{"compound": "tetragonal Bi₂CeLaNi₂", "space_group": "P4̄m2", "method": "PET-OMat-S (machine-learned potential)", "C44 [GPa]": 24.85, "polycrystalline Poisson's ratio ν (Hill average)": 0.277, "polycrystalline longitudinal sound velocity [km s⁻¹]": 3.623, "transverse wave speed cT in a polycrystalline solid [km s⁻¹]": 2.014, "θD from elastic constants [K]": 229.1}
{"compound": "rhombohedral Cd₇Se₆Te", "space_group": "R3m", "method": "MACE-MPA-0 (machine-learned potential)", "C44 [GPa]": 11.18, "polycrystalline Poisson's ratio ν (Hill average)": 0.349, "polycrystalline longitudinal sound velocity [km s⁻¹]": 3.240, "transverse wave speed cT in a polycrystalline solid [km s⁻¹]": 1.560, "θD from elastic constants [K]": 165.9}
{"compound": "tetragonal ordered NiGe₀.₂₅Si₀.₇₅", "space_group": "P4mm", "method": "GFN1-xTB (tight binding)", "C44 [GPa]": 15.77, "polycrystalline Poisson's ratio ν (Hill average)": 0.397, "polycrystalline longitudinal sound velocity [km s⁻¹]": 4.334, "transverse wave speed cT in a polycrystalline solid [km s⁻¹]": 1.790, "θD from elastic constants [K]": 254.2}
{"compound": "rhombohedral Ru₄V₃Zn", "space_group": "R3̄m", "method": "PET-OMat-S (machine-learned potential)", "C44 [GPa]": 89.33, "polycrystalline Poisson's ratio ν (Hill average)": 0.310, "polycrystalline longitudinal sound velocity [km s⁻¹]": 6.112, "transverse wave speed cT in a polycrystalline solid [km s⁻¹]": 3.209, "θD from elastic constants [K]": 448.0}
{"compound": "tetragonal CoFe₂Ni", "space_group": "P4/mmm", "method": "MACE-MPA-0 (machine-learned potential)", "C44 [GPa]": 126.3, "polycrystalline Poisson's ratio ν (Hill average)": 0.351}
{"compound": "tetragonal BaFScSi", "space_group": "P4/nmm", "method": "SevenNet-0 (machine-learned potential)", "C44 [GPa]": 28.30, "polycrystalline Poisson's ratio ν (Hill average)": 0.311, "polycrystalline longitudinal sound velocity [km s⁻¹]": 4.368, "transverse wave speed cT in a polycrystalline solid [km s⁻¹]": 2.286, "θD from elastic constants [K]": 261.5}
{"compound": "rhombohedral ordered HgS₀.₂₅Se₀.₅Te₀.₂₅", "space_group": "R3m", "method": "PET-MAD-S 1.6 (machine-learned potential)", "C44 [GPa]": 10.79, "polycrystalline Poisson's ratio ν (Hill average)": 0.367, "polycrystalline longitudinal sound velocity [km s⁻¹]": 2.835, "transverse wave speed cT in a polycrystalline solid [km s⁻¹]": 1.299, "θD from elastic constants [K]": 139.9}
{"compound": "MgCd3S2Se2", "space_group": "R3m", "method": "PET-OMat-S (machine-learned potential)", "C44 [GPa]": 14.81, "polycrystalline Poisson's ratio ν (Hill average)": 0.345, "polycrystalline longitudinal sound velocity [km s⁻¹]": 3.997, "transverse wave speed cT in a polycrystalline solid [km s⁻¹]": 1.946, "θD from elastic constants [K]": 216.4}
{"compound": "rhombohedral Cu₃Se₂", "space_group": "R32", "method": "SevenNet-l3i5 (machine-learned potential)", "C44 [GPa]": 18.86, "polycrystalline Poisson's ratio ν (Hill average)": 0.355, "polycrystalline longitudinal sound velocity [km s⁻¹]": 3.806, "transverse wave speed cT in a polycrystalline solid [km s⁻¹]": 1.806, "θD from elastic constants [K]": 235.3}
{"compound": "tetragonal LaMnRuSi₂", "space_group": "I4̄m2", "method": "PET-OMat-S (machine-learned potential)", "C44 [GPa]": 85.79, "polycrystalline Poisson's ratio ν (Hill average)": 0.248, "polycrystalline longitudinal sound velocity [km s⁻¹]": 5.602, "transverse wave speed cT in a polycrystalline solid [km s⁻¹]": 3.243, "θD from elastic constants [K]": 411.6}
{"compound": "Fe3CuO", "space_group": "Pm-3m", "method": "r2SCAN meta-GGA", "C44 [GPa]": 43.97, "highest spin magnetic moment among all atomic sites [μB]": 2.608, "polycrystalline Poisson's ratio ν (Hill average)": 0.289, "polycrystalline longitudinal sound velocity [km s⁻¹]": 5.128, "transverse wave speed cT in a polycrystalline solid [km s⁻¹]": 2.793, "θD from elastic constants [K]": 415.9}
{"compound": "tetragonal GeTa₇", "space_group": "I4/mmm", "method": "PET-OMat-S (machine-learned potential)", "C44 [GPa]": 68.73, "polycrystalline Poisson's ratio ν (Hill average)": 0.376, "polycrystalline longitudinal sound velocity [km s⁻¹]": 3.934, "transverse wave speed cT in a polycrystalline solid [km s⁻¹]": 1.752, "θD from elastic constants [K]": 224.8}
{"compound": "rhombohedral Hg₆S₃Se₂Te", "space_group": "R3m", "method": "MACE-MPA-0 (machine-learned potential)", "C44 [GPa]": 11.53, "polycrystalline Poisson's ratio ν (Hill average)": 0.354, "polycrystalline longitudinal sound velocity [km s⁻¹]": 2.839, "transverse wave speed cT in a polycrystalline solid [km s⁻¹]": 1.348, "θD from elastic constants [K]": 145.2}
{"compound": "trigonal Mg₂S₄Sn", "space_group": "P3̄m1", "method": "MACE-MPA-0 (machine-learned potential)", "C44 [GPa]": 21.11, "polycrystalline Poisson's ratio ν (Hill average)": 0.298, "polycrystalline longitudinal sound velocity [km s⁻¹]": 4.982, "transverse wave speed cT in a polycrystalline solid [km s⁻¹]": 2.671, "θD from elastic constants [K]": 315.6}
{"compound": "tetragonal GeN₄Sc₂Zn", "space_group": "I4̄2m", "method": "MACE-MPA-0+D3(BJ) (machine-learned potential)", "C44 [GPa]": 51.96, "polycrystalline Poisson's ratio ν (Hill average)": 0.349, "polycrystalline longitudinal sound velocity [km s⁻¹]": 6.114, "transverse wave speed cT in a polycrystalline solid [km s⁻¹]": 2.942, "θD from elastic constants [K]": 421.5}
{"compound": "tetragonal BFeY", "space_group": "P4/nmm", "method": "PET-OMat-S (machine-learned potential)", "C44 [GPa]": 68.84, "polycrystalline Poisson's ratio ν (Hill average)": 0.219, "polycrystalline longitudinal sound velocity [km s⁻¹]": 4.950, "transverse wave speed cT in a polycrystalline solid [km s⁻¹]": 2.969, "θD from elastic constants [K]": 388.0}